We ran r²SCAN on Ba2LuOsO6 in Fm-3m and found that its volume is 14.4 Å3/atom.
We ran HSE on Ca2RhNbO6 in P21/c and found that its calculated minimum vertical gap between the valence and conduction bands is 1.26 eV.